Calculated properties

formula	space group	case	functional	remark	calculated band gap [eV]	expt.
Ga₄SrBa	P6/mmm	-	HSE12	-	0.00	-
Pt₃GeSi₂	Cm	-	vdW-DF-cx	-	0.00	-
SnBe₂SiAs₄	I4̄	under biaxial strain of +1.6% in the (110) plane, other dimensions fixed	PBEsol	-	0.50	-
GaSCl	P2₁/m	constrained to the AlSCl lattice	TASK	-	3.97	-
Ca2AuN	R3m	on the lattice of Sr2AuN	evGW0@r2SCAN	-	0.81	-
SrCuZn2In	Imm2	-	HSEsol	-	0.00	-
Al₂Co₃V	P4/mmm	-	r²SCAN	-	0.00	-
Pt₄MoHf	Pmmm	-	LDA	-	0.00	-
AlScN₂	Pmmn	-	PBEsol	-	0.82	-
NiRhLa₂B₂N₂	P4̄m2	-	HISS+SOC	-	0.00	-
As₄TeSe₃Cl₄	P1	-	HSE06+D3(BJ)	-	1.48	-
Zn₃Ca₂BaO₃S₃	R3	-	evGW@r2SCAN	-	4.69	-
HfRuCoSi	F-43m	-	PBEsol	-	0.00	-
MoCrNb	Imma	-	HSE06	-	0.00	-
SnGe4	C2/m	-	SCAN	-	0.00	-
AlGaSrTe₄	P4/nbm	-	r2SCAN+D3(BJ)-ATM	-	1.23	-
Zr₃Sb	Pmmn	-	optB86b-vdW	-	0.00	-
Sn₂TeS₃	R3̄m	-	HSE06	-	0.79	-
MoN₂ (molybdenum dinitride)	P6₃/mmc	uniaxial [11̄00] strain of +2.4%	RS-DDH	-	1.32	-
CoPt₃Fe₂	C2/m	-	HSE06	-	0.00	-
ZnCdMg₄O₆	P3̄m1	-	mBJ	-	3.70	-
SnGe₅Se₅Te	P3m1	at p = 1.5 GPa	B3LYP	doubtful: it relaxed to a cell whose proportions differ from the given one's by over 8%	1.28	-
Hf₂Mg₂GeO₈	C2	-	sX-LDA	-	5.00	-
PtS (platinum monosulfide)	P4₂/m	uniaxial [110] strain of -3%	TPSSh	-	0.88	unstrained PtS (tetragonal, B17, P42/mmc): optical gap 0.8 eV (polycrystal)
Zn₂NiCo₃Sc₆	I4mm	-	PBEsol+SOC	-	0.00	-
Zn₂GaGe	R3m	constrained to the GaAl₂Ge lattice	LDA (VWN)	-	0.00	-
ZrPbO4	I-4m2	-	AM05	-	1.66	-
In₃Nb₂HfTi₆	Cmmm	biaxial ε_∥ = +1.2%, (001) plane	HSE12+SOC	-	0.00	-
SnGeSi₄	P3m1	-	sX-LDA	-	0.00	-
AlClIBr	P1	-	HSE06+D3(BJ)	-	4.24	-
VSnS3Te	P3m1	-	LDA	-	0.00	-
RaS₂	C2/c	biaxial ε_∥ = +0.8%, (001) plane	HSE06	-	2.90	-